[GGA-PBEsol] CoAu3Cu2Sn6 in P-3m1, (10-10) surface, 10.8 Å film: density of states N(E) averaged over approximately EF ± 0.2 eV = 0.543 states/eV per atom
[GGA-PBEsol] dhcp Al, (0001) surface, 11.8 Å thick film (remark: doubtful): density of states N(E) averaged over approximately EF ± 0.2 eV = 0.483 states/eV per atom